[GGA-PBEsol] AlNi2 (I4/mmm, tetragonal) (remark: without LO-TO splitting): top optical phonon = 331 cm-1
[DFT-LDA] Ge2S3 (R-3, rhombohedral) (remark: doubtful: it relaxed to a cell whose proportions differ from the given one's by over 8%; without LO-TO splitting): top optical phonon = 293 cm-1
[HSE06 hybrid DFT] tetragonal copper(I) tetraiodomercurate(II) (remark: without LO-TO splitting): top optical phonon = 127 cm-1
[GGA-PBEsol] Al2InN3 (P-3m1, trigonal), ε_[1-100] = +2%, uniaxial (remark: without LO-TO splitting): top optical phonon = 693 cm-1
[HSE06 hybrid DFT] Zn3Cd2O5 (Cm, monoclinic), +2.4% strain along the [100] axis, no transverse cell relaxation (remark: without LO-TO splitting): top optical phonon = 528 cm-1
[rVV10] ScBr2I (C2/m, monoclinic) (remark: doubtful: it relaxed to a cell whose proportions differ from the given one's by over 8%; without LO-TO splitting): top optical phonon = 276 cm-1
[MACE-MPA-0 (machine-learned potential)] Cu2Ca2AsSb (P-6m2, hexagonal), (10-10)-plane biaxial strain: +2.4% (remark: without LO-TO splitting): top optical phonon = 210 cm-1
[PET-OMat-S (machine-learned potential)] GaIr2Hf (I4/mmm, tetragonal), (001)-plane biaxial strain: -0.8% (remark: without LO-TO splitting): top optical phonon = 195 cm-1
[PET-OMat-S (machine-learned potential)] Hg3Zn5S8 (P3m1, trigonal), keeping the Cd5Hg3S8 lattice (remark: without LO-TO splitting): top optical phonon = 267 cm-1
[GGA-PBEsol] cesium tantalate (R-3, rhombohedral) (remark: without LO-TO splitting): top optical phonon = 764 cm-1
[r2SCAN meta-GGA] Al3CoSc3Ge2 (P-62m, hexagonal), (10-10)-plane biaxial strain: +1.5% (remark: without LO-TO splitting): top optical phonon = 385 cm-1
[r2SCAN+D3(BJ)-ATM] CsHTe (P21/m, monoclinic) (remark: without LO-TO splitting): top optical phonon = 2072 cm-1
[GGA-PBEsol] SrBaF2 (R-3m, rhombohedral), (0001)-plane biaxial strain: +1.5% (remark: without LO-TO splitting): top optical phonon = 281 cm-1
[PET-MAD-S 1.6 (machine-learned potential)] SnCd2GeP4 (I-4, tetragonal) (remark: without LO-TO splitting): top optical phonon = 355 cm-1
[PET-OMAD-S+D3(BJ) (machine-learned potential)] SnGeSi2O8 (P2/m, monoclinic) (remark: without LO-TO splitting): top optical phonon = 911 cm-1
[GGA-PBEsol] GaSiO3 (P-31m, trigonal), +1.5% shear deformation between [0001] and [11-20] (remark: without LO-TO splitting): top optical phonon = 799 cm-1